First-principles data

compound & symmetry & system & method & remark & result \\
\hline
clean monoclinic HfO$_2$(001) & - & ordered monolayer of the phosphonic acid C6H2F5O3P (R-PO(OH)2 → RPO3H* + H*, R = pentafluorophenyl, H* on a surface anion), 3.79 molecules per nm², 2 per cell & rev-vdW-DF2 & protons moved, so the layer isn't quite the equation's product; includes a rearrangement of the surface & mean molecule–substrate bond count 4 per molecule; mean bonding distance between oxygen in the molecule and hafnium in the surface 2.29 Å \\
amorphous In-Ga-Zn-O (In:Ga:Zn = 3:2:1) & - & In atom (bonded to 6 O; 3.45 Å from the defect) at an O vacancy holding two H (charge 0; as two H on metals; the missing O was bonded to 1 In and 2 Ga; nearest metals Ga at 2.1 Å, In at 2.1 Å, Ga at 2.4 Å, Ga at 3.2 Å and In at 3.7 Å) & DFT (r2SCAN) & not checked against measurements; a learned potential made the glass; with the core hole its sign may differ & In 1s BE shift (initial state only) vs. mean In BE of the defect-free film 0.15 eV; ΔE$_B$(In 1s, initial state) with respect to the same site in the defect-free cell 0.07 eV \\
amorphous In-Ga-Zn-O (In:Ga:Zn = 2:1:1) & - & hydroxyl's O at interstitial H (charge +1) & r2SCAN with a full core hole & such values missed their lab check; a learned potential made the glass; some sites aren't minima in HSE06; some sites include a lasting rearrangement of the glass & normalized first moment of the O K-edge XAS (528 to 548 eV, 1 eV broadening, aligned to the measured ZnO peak), averaged across the 7 sites with bonds to 2 In and 1 Zn 539.24 eV; site-averaged O K-edge XANES centroid for O coordinated by 3 In (8 sites, range 528–548 eV, broadening 1 eV, aligned to the experimental ZnO peak) 539.19 eV; center of gravity of the O K-edge absorption from 528 to 548 eV (mean of the 4 sites coordinated to 1 In, 1 Ga and 1 Zn, with 1 eV broadening, energy scale calibrated to the measured ZnO peak) 539.62 eV; normalized first moment of the O K-edge XAS (528 to 548 eV, 1 eV broadening, aligned to the measured ZnO peak), averaged across the 3 sites with bonds to 1 In and 2 Zn 539.35 eV; shift in the O K-edge absorption threshold from that of the same atom with no defect, average of 33 sites 1.87 eV; chemical shift of the O K absorption edge onset relative to the same atom with no defect (bottom of the range over 33 sites) 1.00 eV \\
Ga interstitial near the amorphous Al$_2$O$_3$/amorphous InGaZn$_4$O$_7$ interface & - & 4.6 Å into the amorphous Al2O3 from interface 2, bonded to 4 O at charge +3, bonded to 1 O at charge +1 & TASK & one site in one model; shallow levels aren't counted; includes a wider rearrangement of the stack; the defect moves or rebonds away from this site; its depth differs with its charge & q for E$_{VBM}$ ≤ E$_F$ ≤ E$_{CBM}$ in a-InGaZn$_4$O$_7$ 3 e \\
zinc-blende GaP & F-43m & Te on P's site next to interstitial H, charge +1, spin 1/2, about Cs symmetry, nucleus: H with 1 P at 1.50 Å, part of the defect, 4.13 Å from the atom with the most spin & hybrid DFT (HSE06) & this charge is never the stable one & A$_{iso}$(¹H) 402 MHz; axial component b of the ¹H hyperfine tensor (with A∥ = a + 2b) 0.76 MHz; Voronoi atomic spin population ρ 0.203 electrons; s-orbital spin population in the atom's PAW sphere 0.103 electrons; l = 1 component of the spin population in the atom's PAW sphere -0.001 electrons \\
a-InGaZnO$_4$ (cooling rate 3 K/ps) & - & Ga atom (with a share of the trapped electrons; neighbours O at 1.83 and 1.90 Å; H at 1.65 Å; nearest metal In at 2.86 Å; 1.37 Å from the defect) at an O vacancy with one H 2.3 Å away (charge -1; as H on metal; the missing O was bonded to 2 In and 1 Ga; the metals nearest to the vacant site are Ga at 1.4 Å, In at 1.8 Å, In at 2.2 Å, Ga at 3.3 Å and Zn at 3.5 Å) & LAK ΔSCF on r2SCAN geometries & not checked against measurements; a learned potential made the glass; metals trap two of the electrons, and in HSE06 such forms are almost never as stable as charge +1; without the cell's charged background, about 0.2 eV higher per unit of positive charge & Ga 2p core-level shift (CLS) from the mean Ga binding energy in the pristine film -0.45 eV \\
HfZrO4 & Pc & Ta on Hf's site next to interstitial O, polar orthorhombic phase, Hf and Zr in alternate (001) planes, charge -2, spin 1/2, about C1 symmetry, nucleus: O with 1 Ta at 2.03 Å, 1 Hf at 2.12 Å and 1 Zr at 2.18 Å, 2.03 Å from the atom with the most spin & DD-PBE0 on HSE06 geometries & - & ¹⁷O hyperfine coupling (A$_{xx}$ + A$_{yy}$ + A$_{zz}$)/3 0.46 MHz; uniaxial hyperfine constant b of the oxygen-17 nucleus (A∥ = a + 2b) -4.90 MHz; ¹⁷O quadrupolar coupling constant C$_Q$ 2.42 MHz; Voronoi atomic spin population ρ 0.045 electrons \\
HI adsorbate on Ru(0001) predosed with 1.3 dmbd per square nanometre & - & 1.59 nm² cell, dmbd: 2,3-dimethylbutadiene & optB88-vdW//rev-vdW-DF2 & the same calculation in rev-vdW-DF2 missed its lab check on clean surfaces; an adsorbed state may be short-lived; the clean surface's cell may differ in width & E$_{ads}$ − E$_{ads}$(clean surface), positive if weaker 0.00 eV \\
antipolar Pbca-Hf$_{0.5}$Zr$_{0.5}$O$_2$ with 12.5% of the host cations replaced by gadolinium and 3.12% of the oxygen sites left vacant to compensate & - & clamped to the polar phase's (001) plane at -2% biaxial strain, in its own lowest orientation, one quasi-random Hf14Zr14Gd4O62 cell & r2SCAN+rVV10 & not checked against measurements & shortest cell edge in the pseudocubic setting 4.985 Å; intermediate-length cell edge in the pseudocubic setting 5.162 Å; longest edge of the pseudocubic cell 5.298 Å \\
interstitial N near the interface of SiO2 on Si3N4 & - & 5.6 Å into the amorphous SiO2 from interface 1, bonded to 1 O + 1 Si at charge 0, bonded to 1 O + 2 Si at charge -1 & hybrid DFT (HSE06) & one site in one model; this method missed its lab check; includes rebonding & vertical transition level relative to the a-Si$_3$N$_4$ valence band maximum, q = 0 → -1 4.12 eV; lattice relaxation energy following the vertical 0 → -1 transition 1.49 eV; vertical transition level relative to the a-Si$_3$N$_4$ valence band maximum, q = -1 → 0 0.72 eV; lattice relaxation energy following the vertical -1 → 0 transition 1.91 eV; total mass-weighted displacement, 0/-1 4.0 amu^½ Å \\
1:1 reaction of gaseous Ni(CO)$_4$ and Al(CH$_3$)$_3$ yielding solid NiAl plus 4 CO and 3 CH$_3$ in the gas phase & - & - & RPBE//rev-vdW-DF2 & this method missed its lab check, putting depositions too far uphill & electronic energy change of the reaction, ΔE 6.39 eV; reaction free energy ΔG(T = 200 °C, p$_i$ = 1 bar for each gas) 2.75 eV; reaction free energy ΔG(T = 300 °C, p$_i$ = 1 bar for each gas) 2.09 eV; reaction free energy ΔG(T = 400 °C, p$_i$ = 1 bar for each gas) 1.43 eV \\
clean (2 × 1) Si(001) surface & - & band of the antisymmetric Ge-H stretch of GeH3 bonded to Ge (2 modes per cell) at the reacting site after the step GeH4(g) → GeH3* + H* (at neighbouring atoms of two dimers in one row (bare Si and bare Ge)), 2.4 nm² cell & DFT-PBEsol & not checked against measurements; the product may have lower forms & IR intensity per cell from the dynamic dipole normal to the surface 4.9 km/mol \\